AuNi3Sn2 in P3m1 / hybrid DFT (HSE06) (remark: doubtful: it includes the strain energy of another functional's geometry) / energy relative to the P6/mmm order with 67% unlike pairs: -26.59 meV/atom